{"formula": "gas-phase reaction MnCp(CO)2(CNMe) → MnCp(CO)2 + CNMe", "case": "CNMe: methyl isocyanide", "xc": "PBE0-D3(BJ)", "remark": "this method missed its lab check; a ground state's spin is unsure", "bond dissociation enthalpy at 298 K [kJ/mol]": 194.4, "reaction entropy at 298 K and 1 bar [J/(mol K)]": 173}
{"formula": "gas-phase reaction Ta(NtBu)Cl3 → Ta(NtBu)Cl2 + Cl", "xc": "PBE0-D3(BJ)", "bond dissociation enthalpy at 298 K [kJ/mol]": 474.0, "reaction entropy at 298 K and 1 bar [J/(mol K)]": 160}
{"formula": "the gas-phase reaction Ti(NHtBu)(NMe2)3 → Ti(NMe2)3 + NHtBu", "xc": "ωB97M-V//PBE0-D3(BJ)", "remark": "not checked against measurements; unsure, as CCSD(T) disagrees", "bond dissociation enthalpy at 298 K [kJ/mol]": 346.2, "Gibbs energy of reaction at 298 K and 1 bar [kJ/mol]": 288, "Gibbs energy of reaction at 500 K and 1 bar [kJ/mol]": 246, "Gibbs energy of reaction at 700 K and 1 bar [kJ/mol]": 205}
{"formula": "gas-phase reaction ScCl3(OMe2) → ScCl3 + Me2O", "xc": "CCSD(T)//PBE0-D3(BJ)", "remark": "not checked against measurements", "bond dissociation enthalpy at 298 K [kJ/mol]": 157.1}
{"formula": "gas-phase reaction AlH2Me → AlH2 + Me", "xc": "ωB97M-V//PBE0-D3(BJ)", "remark": "not checked against measurements", "bond dissociation enthalpy at 298 K [kJ/mol]": 354.3, "Gibbs energy of reaction at 298 K and 1 bar [kJ/mol]": 311, "Gibbs energy of reaction at 500 K and 1 bar [kJ/mol]": 280, "Gibbs energy of reaction at 700 K and 1 bar [kJ/mol]": 249}
{"formula": "gas-phase reaction InCl2(OH) → InCl(OH) + Cl", "xc": "r2SCAN-D4//PBE0-D3(BJ)", "remark": "not checked against measurements", "bond dissociation enthalpy at 298 K [kJ/mol]": 355.6}
{"formula": "gas-phase reaction BH2(SMe) → BH2 + SMe", "xc": "CCSD(T)//PBE0-D3(BJ)", "remark": "not checked against measurements", "bond dissociation enthalpy at 298 K [kJ/mol]": 461.3}
{"formula": "the gas-phase reaction MnI(CO)5 → MnI(CO)4 + CO", "xc": "ωB97M(2)//PBE0-D3(BJ)", "remark": "this method missed its lab check", "bond dissociation enthalpy at 298 K [kJ/mol]": 148.8}
{"formula": "gas-phase reaction SbMe2I → SbMe2 + I", "xc": "r2SCAN-D4//PBE0-D3(BJ)", "bond dissociation enthalpy at 298 K [kJ/mol]": 229.2}
{"formula": "gas-phase reaction Te(SMe)2 → Te(SMe) + SMe", "xc": "PBE0-D3(BJ)", "remark": "not checked against measurements", "bond dissociation enthalpy at 298 K [kJ/mol]": 207.8, "reaction entropy at 298 K and 1 bar [J/(mol K)]": 167}
{"formula": "gas-phase reaction SiMe3I → SiMe2I + Me", "xc": "ωB97M-V//PBE0-D3(BJ)", "bond dissociation enthalpy at 298 K [kJ/mol]": 389.0, "Gibbs energy of reaction at 298 K and 1 bar [kJ/mol]": 337, "Gibbs energy of reaction at 500 K and 1 bar [kJ/mol]": 302, "Gibbs energy of reaction at 700 K and 1 bar [kJ/mol]": 267}
{"formula": "gas-phase reaction CuCl(NMe3) → CuCl + NMe3", "xc": "CCSD(T)//PBE0-D3(BJ)", "bond dissociation enthalpy at 298 K [kJ/mol]": 212.7}
{"formula": "the gas-phase reaction Y(C5Me5)3 → Y(C5Me5)2 + C5Me5", "xc": "r2SCAN-D4//PBE0-D3(BJ)", "remark": "not checked against measurements", "bond dissociation enthalpy at 298 K [kJ/mol]": 197.4}
{"formula": "gas-phase reaction VCl3(OH) → VCl3 + OH", "xc": "ωB97M-V//PBE0-D3(BJ)", "remark": "not checked against measurements; unsure, as CCSD(T) disagrees", "bond dissociation enthalpy at 298 K [kJ/mol]": 332.7, "Gibbs energy of reaction at 298 K and 1 bar [kJ/mol]": 289, "Gibbs energy of reaction at 500 K and 1 bar [kJ/mol]": 259, "Gibbs energy of reaction at 700 K and 1 bar [kJ/mol]": 231}
{"formula": "gas-phase reaction AsH3 → AsH2 + H", "xc": "r2SCAN-D4//PBE0-D3(BJ)", "bond dissociation enthalpy at 298 K [kJ/mol]": 303.2}
{"formula": "gas-phase reaction GaMe3(NHMe2) → GaMe3 + HNMe2", "xc": "CCSD(T)//PBE0-D3(BJ)", "bond dissociation enthalpy at 298 K [kJ/mol]": 90.8}